DFT results

beta-N4Si3, Au at the Si position (Au_Si), charge 0, spin 1/2, about C1 symmetry, nucleus: N with 3 Si at 1.78 to 1.81 Å, 3.15 Å from the atom with the most spin
functional: HSE06
remark: the ground state is unsure
principal component of A(¹⁴N) with the smallest absolute value: 2.55 MHz
¹⁴N principal hyperfine coupling constant (middle by magnitude): 2.58 MHz
A(¹⁴N) principal value (largest in magnitude): 6.47 MHz
core-polarization contribution to the ¹⁴N isotropic hyperfine coupling constant: -1.15 MHz

gaseous Nb(NEt2)⁻, quartet, anion of: (diethylamido)niobium
functional: ωB97X-D3(BJ)
zero-point vibrational energy: 3.751 eV

CH3NCH* → CH3N* + CH* on the Si-terminated C49-TiSi2(021) surface (a < c < b)
functional: optB88-vdW//rev-vdW-DF2
remark: not checked against measurements
energy of reaction with all species adsorbed separately: -1.07 eV

wurtzite AlN with Gd on 16.7% of the cation sites, (0001) film at -3% biaxial strain, one quasi-random Al40Gd8N48 cell, lowest unconstrained path found for polarization reversal in 48 formula units
functional: HSE06 on r2SCAN+rVV10 geometries
remark: 4f levels left out
calculated band-gap energy (at the transition state): 3.90 eV

an N vacancy near the interface of pseudomorphic Al0.5Ga0.5N on GaN(0001), 1.0 Å into the Al0.5Ga0.5N from interface 1, the Ga face, (0001), of GaN against Al0.5Ga0.5N, at a site bonded to 1 Al + 3 Ga
functional: TASK
remark: one site in one model; shallow levels aren't counted
equilibrium trap charge state with the Fermi level at E_v of GaN: 1 e
stable charge state at the CBM of GaN: -1 e

wet-etch step in which H2SO4 in water breaks the Ta-O bond of the Ta2O5 cluster model TaO(OH)2-OTaO(OH)2, with 3 extra explicit solvent waters and 1 molar etchant (already assembled), an alternative to the lowest-lying pathway found, new ligand first attaches to the metal center
functional: r2SCAN-D4/SMD//B3LYP-D4
remark: this method missed its lab check; rough, as a constrained structure stands in for a saddle; the metal has fewer neighbors than in many solids, so may react far more easily than its film; the metal may hold too few waters; ωB97M-V's barriers on metals are below measured ones; forms with a further bridge, which can be much lower, were left out
ΔG‡ at 25 °C (maximum rise in G from the reactants or any prior minimum): 66.8 kJ/mol

a bilayer of WSSe (S-W-Se from the bottom) on MoSSe (Se-Mo-S from the bottom) sliding from AbA BcB to AbA CaC stacking, sites lettered from the bottom, anions in capitals, strained to a common lattice
functional: rev-vdW-DF2
remark: not checked against measurements; sensitive to the choice of valence shells
interlayer binding energy (BE) for the stacking sequence AbA CaC: 22.63 meV/Å^2
interlayer sliding barrier starting from the AbA CaC configuration: 17.89 meV per unit cell
interlayer sliding barrier per unit area starting from the AbA CaC configuration: 1.979 meV/Å^2
sliding barrier (out of AbA BcB stacking): 16.62 meV per unit cell
interlayer τ_max (sliding from AbA CaC): 533 MPa

(101) face of alpha-cristobalite SiO2 carrying 4.9 hydroxyls per square nanometre as single silanols, N atom (in C6H19AlHfN3O2; bonded to 2 C and Hf; one of 3 alike) of the adsorbed product of the step Al-O-H* + Hf(NMe2)4 → Al-O-Hf(NMe2)3* + HNMe2 (earlier: AlMe3 monomer binds at O-H and loses Me as CH4, then H2O replaces the grafted group's Me with OH, releasing CH4 (twice)), coverage 0.61 × 10¹⁴ cm⁻²
functional: r2SCAN ΔSCF on r2SCAN+rVV10 geometries
remark: its lab check passed, but had no case like this; the product may have lower forms
N 1s XPS peak position on a binding-energy scale zeroed at the adsorbate-free surface's vacuum level and calibrated with one measured line: 403.34 eV

single-layer MoS2, one impact of a neutral 5 eV H atom, incident along the normal, aimed at a point 0.1 Å from the highest Mo atom, on a line that passes 1.77 Å from S at the top and 1.80 Å from S at the top, slab at 0 K, depths below the host's highest atom, negative above it
functional: r2SCAN molecular dynamics
remark: one trajectory, not a mean
kinetic energy of the projectile at t = 0.3 fs: 5.06 eV
kinetic energy of the projectile at t = 2.3 fs: 5.05 eV
kinetic energy of the projectile at t = 4.4 fs: 4.87 eV
kinetic energy of the projectile at t = 6.4 fs: 4.55 eV
kinetic energy of the projectile at t = 8.6 fs: 4.21 eV
kinetic energy of the projectile at t = 10.4 fs: 0.05 eV

attack of aqueous F⁻, accompanied by NH4⁺, on SiO2 (modeled by the Si(OH)3-OSiH3 cluster) with rupture of the Si–O bond, 3 extra explicit H2O, [preassociated etchant] = 1 M, associative mechanism
functional: ωB97M-V/C-PCM//B3LYP-D4
remark: this method missed its lab check
ΔG‡ at 25 °C (maximum rise in G from the reactants or any prior minimum): 59.1 kJ/mol
log10 k (Eyring, per bond, k in s⁻¹, 25 °C, 1 M preassociated etchant): 2.4

SOCl2 adsorbed on Si(100)-(2×1), with one OH and one H on each dimer, and every OH on the same side of the row, coverage 0.85 per nm², intact
functional: HSE06-D3//r2SCAN+rVV10
remark: not checked against measurements; at best metastable, as a reacted form is lower in r2SCAN+rVV10
adsorbate binding energy E_b (more negative = stronger binding): -0.59 eV

Ni substituting for one Si atom at a depth of 1.4 Å in Si-terminated RhSi(011) (MnP structure), c > a > b cell setting
functional: BEEF-vdW on rescaled rev-vdW-DF2 geometries
remark: the same calculation in rev-vdW-DF2 missed its lab check on pure metals
substitution energy E_sub (Ni from FM bulk Ni, Si to bulk Si): 2.34 eV
segregation energy relative to the equivalent site 4.2 Å below the surface (negative if this site is favored): -0.17 eV

monoclinic HfO2 (P21/c), interstitial C (C_i), charge +1, spin 1/2, about C1 symmetry, nucleus: Hf with 7 O at 2.07 to 2.22 Å and 1 C at 2.39 Å, 2.39 Å from the atom with the most spin
functional: HSE06
remark: the isotropic part lacks core polarization
isotropic component of the ¹⁷⁷Hf hyperfine tensor: -21.4 MHz
axial hyperfine constant b of hafnium-177 with A∥ = a + 2b: 3.79 MHz

gas-phase reaction SnF2 → SnF + F
functional: r2SCAN-D4//PBE0-D3(BJ)
remark: spin-orbit coupling is treated only roughly
bond strength as the dissociation enthalpy at T = 298 K: 509.6 kJ/mol

bare a-InGaZnO4 surface, Si atom (bonded to 4 Cl, and to O of the surface) of intact adsorbed SiCl4, coverage 0.86 × 10¹⁴ cm⁻²
functional: PBEsol ΔSCF on r2SCAN+rVV10 geometries
remark: its lab check passed, but had no case like this; one small patch, and a learned potential made the glass; at best metastable, as a reacted form is lower
Si 2p3/2 XPS peak position on a binding-energy scale zeroed at the adsorbate-free surface's vacuum level and calibrated with one measured line: 108.99 eV

bare (110) face of tungsten, reaction HfCp(NMe2)3 → Hf(C5H5)(NMe2)2* + NMe2* (HfCp(NMe2)3 = (cyclopentadienyl)tris(dimethylamido)hafnium) at a full inhibitor layer of benzenethiol (bound by PhSH → C6H5* + S* + ½ H2; 2.0 per nm²), supercell area of 1.48 nm²
functional: rev-vdW-DF2//r2SCAN+rVV10
remark: not checked against measurements; the inhibitors move aside, over an unknown barrier
ΔE_TS (vs. separated reactants): 1.58 eV
activation barrier relative to the adsorbed state: 2.47 eV
change in transition-state energy on inhibition, inhibited minus uninhibited, most favourable site on each surface: 3.96 eV
reaction energy to the adsorbed products, relative to the separated reactants: 0.79 eV